Task: estimate the DFT-PBEsol result for B2 RuAl in Pm-3m.
Answer: density of states within about 0.4 eV of the Fermi energy 0.761 states/eV per atom

Q: What does DFT-PBEsol give for the point defect Cu_Co (next to 12 Co) in Co7Pt in No. 225 (1 in 28)?
A: The density of states within about 0.4 eV of the Fermi energy is 1.137 states/eV per atom, the spin polarisation near the Fermi level is -62.62 %, the net spin magnetic moment per cell is 46.48 μB and the maximum site-projected spin moment is 1.797 μB.

Q: What does DFT-PBEsol give for ScZrRuCo in No. 99?
A: The density of states within about 0.4 eV of the Fermi energy is 0.501 states/eV per atom and the maximum site-projected spin moment is 0.000 μB.

Task: estimate the DFT (r2SCAN) result for the neutral point defect V_In in Hf9In2Al in No. 123 (24-atom cell).
Answer: density of states within about 0.4 eV of the Fermi energy 0.857 states/eV per atom

Q: What does vdW-DF-cx give for the (0001) surface plane of NiGeO3 in No. 148 (18.2 Å film)?
A: The VBM depth below vacuum is 4.95 eV.

Q: What does DFT-PBEsol give for the point defect Br_O (site 1 of 4) in Sr3Sn2O7 in No. 63 (1 in 28)?
A: The ΔE_sub is 4.34 eV.

Q: What does DFT (r2SCAN) give for a vanadium atom occupying a Cu lattice site in infinite-layer CaCuO2 (1 in 8)?
A: The a-axis length is 3.856 angstrom, the c-axis length is 3.163 angstrom, the average distance from the impurity site to the 4 nearest atoms is 1.841 angstrom and the volume change per atom is 1.169 %.

Q: What does HSEsol give for the (0001) surface of Ni2Sn3 in R-3c (10.9 Å film)?
A: The density of states within about 0.2 eV of the Fermi energy is 0.455 states/eV per atom.

Q: What does WC give for Ni3Ag7Cu2Sn4 in No. 6?
A: The density of states within about 0.4 eV of the Fermi energy is 0.441 states/eV per atom.

Task: estimate the PBEsol+SOC result for the point defect Ag_Mg in Mg4As3 in No. 220 (1 in 16).
Answer: density of states within about 0.4 eV of the Fermi energy 0.115 states/eV per atom

Task: estimate the TASK result for the (001) surface plane of FeSeS in No. 198 (8.3 Å film).
Answer: EA 3.78 eV

Task: estimate the DFT (LDA) result for the (001) surface plane of V2Pt in No. 69 (5.9 Å film).
Answer: density of states within about 0.2 eV of the Fermi energy 1.500 states/eV per atom

Q: What does optB88-vdW give for the (100) surface plane of PtNi2Ga in No. 119 (7.5 Å film) (remark: doubtful: it includes the strain energy of another functional's geometry)?
A: The surface energy is 2.09 J/m^2.

Q: What does DFT-PBEsol give for BaAuBiSe3 in No. 11?
A: The computed bandgap is 0.59 eV.

Task: estimate the PET-OMat-S (machine-learned potential) result for the (11-20) surface of Mn2Fe4Co in R3m (4.9 Å film).
Answer: surface energy 2.59 J/m^2

Task: estimate the hybrid DFT (HSE06) result for Ca2SnS4 in No. 40.
Answer: a-axis length 9.740 angstrom, unit-cell edge length b 10.17 angstrom and c-axis length 7.002 angstrom

Task: estimate the PET-OMat-S (machine-learned potential) result for the (010) surface plane of Hf2Ni2AlSb in No. 122 (10.5 Å film).
Answer: surface energy 1.81 J/m^2

Task: estimate the DFT-PBEsol result for Mg3Sc2Co2 in P2/m.
Answer: volume 18.7 Å³ per atom

Q: What does DFT (LDA) give for Ti3Ir in No. 71?
A: The density of states within about 0.2 eV of the Fermi energy is 1.088 states/eV per atom and the ⟨v_F⟩ is 2.711 10⁵ m/s.

Task: estimate the DFT-PBEsol result for Ti2TaRu6Al3 in No. 164.
Answer: formation energy -0.73 eV atom⁻¹

Task: estimate the HISS result for the (010) surface plane of Ba3IrO6 in No. 12 (6.0 Å film) (remark: not the ground state).
Answer: magnetization M 0.30 μB per atom

Task: estimate the HSE03 result for W2Ti3V3Si8 in No. 25.
Answer: density of states within about 0.4 eV of the Fermi energy 0.418 states/eV per atom

Task: estimate the DFT-PBEsol result for the (10-10) surface of Hf2Zr7 in P-62m (14.9 Å film).
Answer: WF 4.25 eV

Q: What does r2SCAN+D4 give for F substituting for O (next to 1 Cd and 3 Zn) in CdZn5O6 in C222 (1 in 12)?
A: The computed widest DOS gap near the Fermi level E_F is 0.700 eV and the computed E_LUMO − E_HOMO is 0.000 eV.